Computed values

* SiP4SeCl2 in P-1, gap: HSE06, wavelength: 589, thickness: 500: r²SCAN with independent particles and HSE06's gap spread of the onset of absorption between polarisations 1.79 eV, absorption coefficient at 589 nm 1.42 per μm, limiting solar efficiency of a film 500 nm thick 31.0 %, electronic permittivity by independent particles 6.32